Calculated properties

Q: What does PET-MAD-S 1.6 (machine-learned potential) give for ordered AgCl₀.₅Br₀.₅ (space group Fmm2)?
A: The cell volume per atom is 31.6 Å³ per atom.

Task: estimate the MACE-MPA-0 (machine-learned potential) result for the Co-Cu compound CoCu₇ (space group P2₁/m).
Answer: cell volume per atom 11.9 Å³ per atom

Q: What does PBEsol give for the Fe-Pt-Ni compound Fe₄Pt₄Ni (space group I4/mmm)?
A: The cell volume per atom is 13.1 Å³ per atom.

Q: What does HSE12 give for delta-Al₃Ni₂ (space group P-3m1)?
A: The cell volume per atom is 13.4 Å³ per atom.

Q: What does PET-MAD-S 1.6 (machine-learned potential) give for the Au-Ag compound Au₅Ag₂ (space group C2/c)?
A: The cell volume per atom is 17.8 Å³ per atom.

Q: What does r2SCAN give for platinum germanide (Pt₂Ge) (space group Pnma)?
A: The cell volume per atom is 15.7 Å³ per atom.

Task: estimate the SevenNet-l3i5 (machine-learned potential) result for the Ru-Sn-Pb compound RuSnPb (space group Ima2).
Answer: cell volume per atom 21.5 Å³ per atom

Task: estimate the MACE-MPA-0 (machine-learned potential) result for Ti₄CN₃ (space group P2/c).
Answer: cell volume per atom 9.6 Å³ per atom

Q: What does r2SCAN give for KInGe₂O₆ (space group C2/c)?
A: The cell volume per atom is 13.4 Å³ per atom.

Q: What does PBEsol give for Hg2OS (space group I-42d)?
A: The cell volume per atom is 21.2 Å³ per atom.

Q: What does PBEsol give for the Co-Cu-Ag-Al compound Co₄Cu₅AgAl₄ (space group P-1)?
A: The cell volume per atom is 12.0 Å³ per atom.

Task: estimate the PET-OMat-S (machine-learned potential) result for LaPtAuAl5 (space group Imm2).
Answer: cell volume per atom 19.2 Å³ per atom

Task: estimate the SevenNet-l3i5 (machine-learned potential) result for calcium platinum phosphide (Ca₂PtP) (space group Amm2).
Answer: cell volume per atom 22.7 Å³ per atom

Q: What does PBEsol give for calcium vanadium oxide (Ca₆VO₈) (space group Fm-3m)?
A: The cell volume per atom is 13.5 Å³ per atom.

Q: What does PBEsol give for PbSi4 (space group Imm2)?
A: The cell volume per atom is 23.2 Å³ per atom.

Task: estimate the PBEsol result for silver gold mercury sulfide (AgAuHg₂S₂) (space group P-1).
Answer: cell volume per atom 22.9 Å³ per atom